Relaxed structures from a DFT study of the reaction InMe2* → InMe* + Me* (further dissociation; following InMe3 → InMe2* + Me*; the grafted In is bonded to two O of the surface) on bare wurtzite ZnO(10-10)

They can include metastable forms and reference structures, such as a clean host or a free molecule. Learned potentials proposed many of the starting structures, and made any amorphous part.

A slab (C3H9InO64Zn64), relaxed in r2SCAN+rVV10 with the first 64 atoms held:
141
Lattice="12.9027 0 0 0 10.3924 0 0 0 27.5" pbc="T T F"
O 1.611 1.972 6
O 4.837 1.972 6
O 8.062 1.972 6
O 11.288 1.972 6
O 1.611 7.168 6
O 4.837 7.168 6
O 8.062 7.168 6
O 11.288 7.168 6
Zn 1.607 0.163 6.344
Zn 4.833 0.163 6.344
Zn 8.059 0.163 6.344
Zn 11.284 0.163 6.344
Zn 1.607 5.359 6.344
Zn 4.833 5.359 6.344
Zn 8.059 5.359 6.344
Zn 11.284 5.359 6.344
Zn 3.224 2.578 6.815
Zn 6.45 2.578 6.815
Zn 9.675 2.578 6.815
Zn 12.901 2.578 6.815
Zn 3.224 7.774 6.815
Zn 6.45 7.774 6.815
Zn 9.675 7.774 6.815
Zn 12.901 7.774 6.815
O 3.22 4.541 6.964
O 6.446 4.541 6.964
O 9.671 4.541 6.964
O 12.897 4.541 6.964
O 3.22 9.737 6.964
O 6.446 9.737 6.964
O 9.671 9.737 6.964
O 12.897 9.737 6.964
O 0.003 1.941 8.765
O 3.228 1.941 8.765
O 6.454 1.941 8.765
O 9.68 1.941 8.765
O 0.003 7.137 8.765
O 3.228 7.137 8.765
O 6.454 7.137 8.765
O 9.68 7.137 8.765
Zn -0.001 5.179 8.878
Zn 3.225 5.179 8.878
Zn 6.45 5.179 8.878
Zn 9.676 5.179 8.878
Zn -0.001 10.376 8.878
Zn 3.225 10.376 8.878
Zn 6.45 10.376 8.878
Zn 9.676 10.376 8.878
Zn 1.616 2.556 9.675
Zn 4.841 2.556 9.675
Zn 8.067 2.556 9.675
Zn 11.293 2.556 9.675
Zn 1.616 7.752 9.675
Zn 4.841 7.752 9.675
Zn 8.067 7.752 9.675
Zn 11.293 7.752 9.675
O 1.612 4.53 9.758
O 4.838 4.53 9.758
O 8.064 4.53 9.758
O 11.289 4.53 9.758
O 1.612 9.726 9.758
O 4.838 9.726 9.758
O 8.064 9.726 9.758
O 11.289 9.726 9.758
O 1.609 7.139 11.549
O 11.294 7.14 11.548
O 1.613 1.942 11.593
O 4.832 1.921 11.563
O 8.074 1.922 11.563
O 11.294 1.941 11.592
Zn 1.645 5.188 11.643
Zn 4.841 5.177 11.645
Zn 8.063 5.177 11.644
Zn 11.259 5.188 11.642
O 4.823 7.152 11.573
O 8.082 7.152 11.573
Zn 1.689 10.357 11.589
Zn 11.216 10.354 11.59
Zn 4.842 10.333 11.662
Zn 8.062 10.333 11.661
Zn 0.002 2.72 12.235
O 0.002 9.688 12.294
Zn 6.452 2.578 12.441
Zn 3.249 2.588 12.485
Zn 9.66 2.59 12.481
O 6.452 4.538 12.546
Zn 0 7.692 12.528
Zn 3.189 7.772 12.507
Zn 6.453 7.764 12.467
Zn 9.716 7.771 12.508
O 3.233 4.538 12.553
O 9.671 4.539 12.552
O 0 4.581 12.555
O 3.216 9.75 12.595
O 6.453 9.729 12.575
O 9.687 9.749 12.593
Zn 0.01 10.222 14.059
O 3.191 1.895 14.378
O 6.455 1.928 14.356
O 9.719 1.902 14.374
O 6.455 7.149 14.391
O 3.166 7.191 14.375
O 9.74 7.189 14.377
O 12.896 7.248 14.409
Zn 3.218 5.237 14.51
Zn 6.453 5.174 14.508
Zn 9.688 5.236 14.507
Zn 0.002 5.301 14.539
Zn 6.452 10.346 14.536
Zn 9.735 10.312 14.547
Zn 3.166 10.305 14.552
Zn 8.087 2.741 14.95
O 0.007 1.673 15.006
Zn 1.588 2.74 15.009
Zn 4.821 2.737 14.953
Zn 11.328 2.738 15.004
Zn 4.803 7.93 14.996
Zn 8.105 7.932 15.001
O 1.601 4.547 15.247
O 11.305 4.546 15.247
O 4.825 4.549 15.286
O 8.08 4.552 15.286
O 1.456 9.74 15.328
O 4.811 9.757 15.333
O 8.093 9.76 15.334
O 11.451 9.76 15.314
Zn 1.582 7.688 15.593
Zn 11.328 7.694 15.589
In 12.895 0.073 16.676
C 1.82 7.186 17.479
C 11.01 7.392 17.507
H 1.193 6.324 17.715
H 10.816 6.332 17.685
H 2.861 6.904 17.663
H 10.138 7.964 17.84
H 11.863 7.676 18.131
H 1.572 7.99 18.18
C 0.058 0.646 18.718
H 12.697 1.698 18.802
H 1.068 0.485 19.087
H 12.256 0.032 19.274

A slab (C3H9InO64Zn64), relaxed in r2SCAN+rVV10 with the first 64 atoms held:
141
Lattice="12.9027 0 0 0 10.3924 0 0 0 27.5" pbc="T T F"
O 1.611 1.972 6
O 4.837 1.972 6
O 8.062 1.972 6
O 11.288 1.972 6
O 1.611 7.168 6
O 4.837 7.168 6
O 8.062 7.168 6
O 11.288 7.168 6
Zn 1.607 0.163 6.344
Zn 4.833 0.163 6.344
Zn 8.059 0.163 6.344
Zn 11.284 0.163 6.344
Zn 1.607 5.359 6.344
Zn 4.833 5.359 6.344
Zn 8.059 5.359 6.344
Zn 11.284 5.359 6.344
Zn 3.224 2.578 6.815
Zn 6.45 2.578 6.815
Zn 9.676 2.578 6.815
Zn 12.901 2.578 6.815
Zn 3.224 7.774 6.815
Zn 6.45 7.774 6.815
Zn 9.676 7.774 6.815
Zn 12.901 7.774 6.815
O 3.22 4.541 6.964
O 6.446 4.541 6.964
O 9.672 4.541 6.964
O 12.897 4.541 6.964
O 3.22 9.737 6.964
O 6.446 9.737 6.964
O 9.672 9.737 6.964
O 12.897 9.737 6.964
O 0.003 1.941 8.765
O 3.228 1.941 8.765
O 6.454 1.941 8.765
O 9.68 1.941 8.765
O 0.003 7.137 8.765
O 3.228 7.137 8.765
O 6.454 7.137 8.765
O 9.68 7.137 8.765
Zn -0.001 5.179 8.878
Zn 3.225 5.179 8.878
Zn 6.45 5.179 8.878
Zn 9.676 5.179 8.878
Zn -0.001 10.376 8.878
Zn 3.225 10.376 8.878
Zn 6.45 10.376 8.878
Zn 9.676 10.376 8.878
Zn 1.616 2.556 9.675
Zn 4.841 2.556 9.675
Zn 8.067 2.556 9.675
Zn 11.293 2.556 9.675
Zn 1.616 7.752 9.675
Zn 4.841 7.752 9.675
Zn 8.067 7.752 9.675
Zn 11.293 7.752 9.675
O 1.612 4.53 9.758
O 4.838 4.53 9.758
O 8.064 4.53 9.758
O 11.289 4.53 9.758
O 1.612 9.726 9.758
O 4.838 9.726 9.758
O 8.064 9.726 9.758
O 11.289 9.726 9.758
O 1.658 7.068 11.527
O 11.248 7.068 11.527
Zn 1.652 0.001 11.594
Zn 11.251 0.001 11.594
O 4.841 1.931 11.562
O 8.064 1.931 11.562
O 1.596 1.968 11.594
O 11.309 1.968 11.594
Zn 4.834 5.191 11.64
Zn 8.069 5.192 11.639
O 4.821 7.167 11.58
O 8.085 7.168 11.581
Zn 1.632 5.098 11.652
Zn 11.272 5.098 11.652
Zn 4.838 10.342 11.654
Zn 8.066 10.342 11.654
O 0 9.594 12.23
Zn 6.452 2.613 12.433
Zn 0.002 7.557 12.362
Zn 0.002 2.57 12.538
Zn 3.246 2.588 12.456
Zn 9.659 2.589 12.454
O 6.452 4.573 12.547
Zn 3.182 7.8 12.498
Zn 6.452 7.786 12.459
Zn 9.724 7.8 12.499
O 0 4.547 12.601
O 3.247 4.544 12.579
O 9.657 4.545 12.579
O 3.201 9.776 12.58
O 6.452 9.751 12.571
O 9.703 9.776 12.581
Zn 0.001 9.49 14.081
O 3.186 1.967 14.381
O 6.452 1.986 14.352
O 9.716 1.967 14.379
O 6.452 7.201 14.396
O 3.164 7.274 14.389
O 9.742 7.274 14.392
O 0.001 7.407 14.377
Zn 6.452 0.017 14.52
Zn 6.452 5.225 14.504
Zn 3.249 5.32 14.506
Zn 9.656 5.319 14.506
Zn 0 5.422 14.514
Zn 3.152 10.379 14.515
Zn 9.751 10.38 14.515
O 0.001 1.941 14.551
Zn 4.823 2.797 14.949
Zn 8.08 2.797 14.95
Zn 1.626 2.937 14.899
Zn 11.277 2.935 14.894
Zn 4.814 8.014 14.987
Zn 8.089 8.013 14.987
O 4.83 4.607 15.296
O 8.074 4.608 15.296
O 1.601 4.719 15.272
O 11.304 4.716 15.274
O 1.46 9.825 15.335
O 4.801 9.841 15.309
O 8.103 9.84 15.309
O 11.444 9.827 15.335
Zn 1.655 7.731 15.68
Zn 11.25 7.731 15.682
In 0 0.568 16.331
C 1.82 7.275 17.572
C 11.112 7.278 17.576
H 11.554 6.298 17.757
H 1.282 6.351 17.784
H 2.87 7.124 17.835
H 10.064 7.241 17.884
H 12.385 2.607 18.011
C 0.014 1.667 18.156
H 11.623 8.01 18.207
H 1.422 8.064 18.215
H 1.044 1.87 18.44
H 12.428 1.077 18.928
